LAK on r²SCAN geometries run on AlP (F-43m) with a substitutional silicon concentration of 1.5×10²¹ cm⁻³ (6.25% of the aluminum sublattice), periodic array of neutral dopants, at the undoped r2SCAN lattice, no spin-orbit coupling (remark: the same calculation in HSE06 missed its lab check) finished: theoretical band-gap change ΔE_g for jellium electron doping of the pure host to the same carrier concentration = -0.013 eV, optical effective mass for the same electron doping modelled by a uniform neutralising background instead of dopants = 0.483 m0, unscreened plasma energy E_p of the undoped host with an equal conduction-electron density on a uniform positive background = 2.08 eV
LAK on r²SCAN geometries run on GaSb:Sn (F-43m, N_Sn = 2.7×10²⁰ cm⁻³, 1.56% of Ga sites), periodic array of neutral dopants, at the undoped r2SCAN+rVV10 lattice, no spin-orbit coupling (remark: the same calculation in HSE06 missed its lab check) finished: theoretical band-gap change ΔE_g for jellium electron doping of the pure host to the same carrier concentration = -0.003 eV
r2SCAN meta-GGA run on GaAlAs2 (P-4m2) with C on 6.25% of the As sites (1.4×10²¹ cm⁻³), ordered alloy, periodic array of neutral dopants, at the undoped r2SCAN lattice, no spin-orbit coupling (remark: the same calculation in HSE06 missed its lab check) finished: theoretical band gap change of the undoped host at the same hole concentration in a jellium background = 0.026 eV, absorption-edge upshift ΔE (undoped host + jellium, same hole concentration p) = 0.409 eV, optical effective mass of the undoped host with the same number of holes in a jellium background = 0.514 m0, unscreened plasma energy of the pristine host with as many holes and a uniform compensating background charge = 1.92 eV
HSE06 on r²SCAN geometries run on BP:Ge (F-43m, N_Ge = 6.7×10²⁰ cm⁻³, 1.56% of B sites), periodic array of neutral dopants, at the undoped r2SCAN lattice, no spin-orbit coupling (remark: this method missed its lab check) finished: theoretical band-gap change ΔE_g for jellium electron doping of the pure host to the same carrier concentration = -0.021 eV, optical effective mass for the same electron doping modelled by a uniform neutralising background instead of dopants = 0.368 m0, unscreened plasma energy E_p of the undoped host with an equal conduction-electron density on a uniform positive background = 1.58 eV
r2SCAN meta-GGA run on GaN (P63mc) with Zr on 2.78% of the Ga sites (1.2×10²¹ cm⁻³), periodic array of neutral dopants, at the undoped r2SCAN lattice, no spin-orbit coupling (remark: the same calculation in HSE06 missed its lab check) finished: theoretical band-gap change ΔE_g for jellium electron doping of the pure host to the same carrier concentration = -0.023 eV, absorption-edge upshift ΔE (undoped host + jellium, same electron concentration n) = 1.509 eV, optical effective mass for the same electron doping modelled by a uniform neutralising background instead of dopants = 0.462 m0, unscreened plasma energy E_p of the undoped host with an equal conduction-electron density on a uniform positive background = 1.91 eV
LAK on r²SCAN geometries run on anatase TiO₂ (I41/amd) with F at 3.12% of the O positions and a dopant density of 1.8 × 10²¹ /cm³, periodic array of neutral dopants, at the undoped r2SCAN lattice, no spin-orbit coupling (remark: the same calculation in HSE06 missed its lab check) finished: theoretical band-gap change ΔE_g for jellium electron doping of the pure host to the same carrier concentration = 0.086 eV, optical effective mass for the same electron doping modelled by a uniform neutralising background instead of dopants = 1.14 m0, unscreened plasma energy E_p of the undoped host with an equal conduction-electron density on a uniform positive background = 1.49 eV
TASK on r²SCAN geometries run on GaP (F-43m) with Zn on 1.56% of the Ga sites (3.9×10²⁰ cm⁻³), periodic array of neutral dopants, at the undoped r2SCAN lattice, no spin-orbit coupling (remark: the same calculation in HSE06 missed its lab check) finished: theoretical band gap change of the undoped host at the same hole concentration in a jellium background = 0.012 eV, optical effective mass of the undoped host with the same number of holes in a jellium background = 0.424 m0, unscreened plasma energy of the pristine host with as many holes and a uniform compensating background charge = 1.12 eV
HSE06 on r²SCAN geometries run on O-substituted cubic BN (F-43m) ([O] = 2.7×10²¹ cm⁻³, 3.12% of N sites), periodic array of neutral dopants, at the undoped r2SCAN lattice, no spin-orbit coupling (remark: this method missed its lab check) finished: theoretical band-gap change ΔE_g for jellium electron doping of the pure host to the same carrier concentration = -0.117 eV, optical effective mass for the same electron doping modelled by a uniform neutralising background instead of dopants = 0.420 m0, unscreened plasma energy E_p of the undoped host with an equal conduction-electron density on a uniform positive background = 2.95 eV
HSE06 on r²SCAN geometries run on Zn₂SnO₄ (P₄₁₂₂) with 12.5% Ce substitution for Zn (3.1×10²¹ cm⁻³), periodic array of neutral dopants, site beside 4 O, at the undoped r2SCAN lattice, no spin-orbit coupling (remark: this method missed its lab check) finished: theoretical band-gap change ΔE_g for jellium electron doping of the pure host to the same carrier concentration = -0.291 eV, absorption-edge upshift ΔE (undoped host + jellium, same electron concentration n) = 1.766 eV, optical effective mass for the same electron doping modelled by a uniform neutralising background instead of dopants = 0.539 m0, unscreened plasma energy E_p of the undoped host with an equal conduction-electron density on a uniform positive background = 2.81 eV
LAK on r²SCAN geometries run on ZnSe (F-43m) with a substitutional lithium concentration of 1.4×10²¹ cm⁻³ (6.25% of the zinc sublattice), periodic array of neutral dopants, at the undoped r2SCAN lattice, no spin-orbit coupling (remark: the same calculation in HSE06 missed its lab check) finished: theoretical band gap change of the undoped host at the same hole concentration in a jellium background = 0.025 eV, absorption-edge upshift ΔE (undoped host + jellium, same hole concentration p) = 0.437 eV, optical effective mass of the undoped host with the same number of holes in a jellium background = 0.747 m0, unscreened plasma energy of the pristine host with as many holes and a uniform compensating background charge = 1.59 eV
r2SCAN meta-GGA run on Zn₂SnO₄ (P₄₁₂₂) with 6.25% Ga substitution for Zn (1.5×10²¹ cm⁻³), periodic array of neutral dopants, site beside 6 O, at the undoped r2SCAN lattice, site symmetry 2, no spin-orbit coupling (remark: the same calculation in HSE06 missed its lab check; another form is close in energy, and other methods may prefer it) finished: theoretical band-gap change ΔE_g for jellium electron doping of the pure host to the same carrier concentration = -0.021 eV, absorption-edge upshift ΔE (undoped host + jellium, same electron concentration n) = 1.362 eV, optical effective mass for the same electron doping modelled by a uniform neutralising background instead of dopants = 0.469 m0, unscreened plasma energy E_p of the undoped host with an equal conduction-electron density on a uniform positive background = 2.13 eV
HSE06 on r²SCAN geometries run on Zn₂SnO₄ (P₄₁₂₂) with 12.5% Al substitution for Zn (3.1×10²¹ cm⁻³), periodic array of neutral dopants, site beside 6 O, at the undoped r2SCAN lattice, no spin-orbit coupling (remark: this method missed its lab check) finished: theoretical band-gap change ΔE_g for jellium electron doping of the pure host to the same carrier concentration = -0.291 eV, absorption-edge upshift ΔE (undoped host + jellium, same electron concentration n) = 1.766 eV, optical effective mass for the same electron doping modelled by a uniform neutralising background instead of dopants = 0.539 m0, unscreened plasma energy E_p of the undoped host with an equal conduction-electron density on a uniform positive background = 2.81 eV
LAK on r²SCAN geometries run on GaAlAs₂ (P-4m2) doped with beryllium to 6.8×10²⁰ cm⁻³ (6.25% of the aluminum sites), ordered alloy, periodic array of neutral dopants, at the undoped r2SCAN lattice, no spin-orbit coupling (remark: the same calculation in HSE06 missed its lab check) finished: theoretical band gap change of the undoped host at the same hole concentration in a jellium background = 0.009 eV, absorption-edge upshift ΔE (undoped host + jellium, same hole concentration p) = 0.226 eV, optical effective mass of the undoped host with the same number of holes in a jellium background = 0.500 m0, unscreened plasma energy of the pristine host with as many holes and a uniform compensating background charge = 1.37 eV
LAK on r²SCAN geometries run on Zn₂SnO₄ (P₄₁₂₂) with 6.25% Si substitution for Zn (1.5×10²¹ cm⁻³), periodic array of neutral dopants, site beside 4 O, at the undoped r2SCAN lattice, site symmetry 2, no spin-orbit coupling (remark: the same calculation in HSE06 missed its lab check; another form is close in energy, and other methods may prefer it) finished: theoretical band-gap change ΔE_g for jellium electron doping of the pure host to the same carrier concentration = -0.019 eV, absorption-edge upshift ΔE (undoped host + jellium, same electron concentration n) = 1.898 eV, optical effective mass for the same electron doping modelled by a uniform neutralising background instead of dopants = 0.570 m0, unscreened plasma energy E_p of the undoped host with an equal conduction-electron density on a uniform positive background = 2.73 eV
LAK on r²SCAN geometries run on GaP (F-43m) with a substitutional beryllium concentration of 1.5×10²¹ cm⁻³ (6.25% of the gallium sublattice), periodic array of neutral dopants, at the undoped r2SCAN lattice, no spin-orbit coupling (remark: the same calculation in HSE06 missed its lab check) finished: theoretical band gap change of the undoped host at the same hole concentration in a jellium background = 0.042 eV, optical effective mass of the undoped host with the same number of holes in a jellium background = 0.514 m0, unscreened plasma energy of the pristine host with as many holes and a uniform compensating background charge = 2.03 eV
TASK on r²SCAN geometries run on AlSb:Zn (F-43m, N_Zn = 5.4×10²⁰ cm⁻³, 3.12% of Al sites), periodic array of neutral dopants, at the undoped r2SCAN+rVV10 lattice, no spin-orbit coupling (remark: the same calculation in HSE06 missed its lab check) finished: theoretical band gap change of the undoped host at the same hole concentration in a jellium background = 0.019 eV, optical effective mass of the undoped host with the same number of holes in a jellium background = 0.410 m0, unscreened plasma energy of the pristine host with as many holes and a uniform compensating background charge = 1.34 eV